Calculated properties

| compound | case | theory | r(Si-Ge), bond formed, in the product geometry [angstrom] | r(H-Si), bond formed, in the product geometry [angstrom] |
|---|---|---|---|---|
| otherwise H-covered Si(001)-2×1 with rebonded SB steps | reaction Si2H6(g) → Si2H5* + H* (dissociative adsorption; Si2H5 goes to the Ge atom and H to the Si atom) at two neighbouring rebonded atoms at a step's foot (bare Si and bare Ge), 4.73 nm² cell | r2SCAN+rVV10 | 2.39 | 1.49 |